Simulation summary

rev-vdW-DF2 predicts that a sheet of rhombohedral PbAt2 [R-3m, no. 166] (3 layers thick) has a computed VBM–CBM gap of 1.69 eV.

HISS gives the (101) surface of tetragonal MoRu3Al2 [P4/mmm, no. 123] (8.5 Å thick film) a computed VBM–CBM gap of 0.00 eV.

TASK predicts that the (001) surface of MoSi2 [Pnma] (8.4 Å film) has a computed VBM–CBM gap of 0.00 eV.

SCAN+rVV10 predicts that tetragonal AgIn4 [I4/mmm, no. 139] has a computed VBM–CBM gap of 0.00 eV.

LDA predicts that rhombohedral ScZrN2 [R-3m, no. 166] has a computed VBM–CBM gap of 0.00 eV.

OFR2 gives trigonal PtB (platinum monoboride) [P-3m1, no. 164] a computed VBM–CBM gap of 0.00 eV.

HSE06 predicts that monoclinic PtPd4Bi [C2/m, no. 12] has a computed VBM–CBM gap of 0.00 eV.

HSE06 gives a (010) film of Pd6AuZn2 (about 11 Å thick ({001} on the underlying tetragonal axes), with Ni for the outermost Pd) a computed VBM–CBM gap of 0.00 eV.

HSEsol gives orthorhombic LaCu2Au [Cmcm, no. 63] a computed VBM–CBM gap of 0.00 eV.

HSE06 gives the (100) surface of tetragonal Ba2TiSe4 [I4/mmm, no. 139] (9.8 Å thick film) a computed VBM–CBM gap of 0.93 eV.

r2SCAN predicts that the (001) surface of orthorhombic Cu2InSn [Pmmn, no. 59] (21.3 Å thick film) has a computed VBM–CBM gap of 0.00 eV.

PBEsol predicts that cubic Lu3AlN [Pm-3m, no. 221] has a computed VBM–CBM gap of 0.00 eV.

HSE06 gives the (010) surface of Mg2La3Pt2AuIn [Amm2] (19.7 Å film) a computed VBM–CBM gap of 0.00 eV.

HSE06 predicts that the (100) surface of Sc6CN2 [C2/m] (20.6 Å film) has a computed VBM–CBM gap of 0.00 eV.

HSE06 predicts that rhombohedral V6Nb [R-3, no. 148] has a computed VBM–CBM gap of 0.00 eV.

HSE06 predicts that the (10-10) surface of CsMgI3 [P63/mmc] (21.1 Å film) has a computed VBM–CBM gap of 4.29 eV. Measurements on bulk CsMgI3 (CsNiCl3 type, P63/mmc) find a band gap of 4.8 eV (approximate value).

HSE06 predicts that the (001) surface of monoclinic Ni2PtF8 [C2/m, no. 12] (12.5 Å thick film) (remark: not the ground state) has a computed VBM–CBM gap of 4.24 eV.

HSE06 gives the (110) surface of tetragonal ScZrRuAg [P4mm, no. 99] (9.0 Å thick film) a computed VBM–CBM gap of 0.00 eV.

HISS gives rhombohedral CsLaTe2 [R3m, no. 160] a computed VBM–CBM gap of 2.58 eV.

r²SCAN+SOC gives the (110) surface of orthorhombic Y4AlSe2 [Cmcm, no. 63] (7.6 Å thick film) a computed VBM–CBM gap of 0.00 eV.

r²SCAN+SOC gives BaRh2Ga5 [C2/m] a computed VBM–CBM gap of 0.00 eV.

r2SCAN predicts that the (0001) surface of hexagonal Hf2Se (dihafnium selenide) [P63/mmc, no. 194] (12.2 Å thick film) has a computed VBM–CBM gap of 0.00 eV.

MS-B86bl gives the (010) surface of monoclinic ordered GaP0.5As0.5 [P21/m, no. 11] (9.8 Å thick film) a computed VBM–CBM gap of 0.95 eV. In the lab, bulk GaP0.5As0.5 (alloy, F-43m) shows a band gap of 2.05 eV.

r2SCAN gives the (001) surface of Hf2Ir [I4/mmm] (10.4 Å film) a computed VBM–CBM gap of 0.00 eV.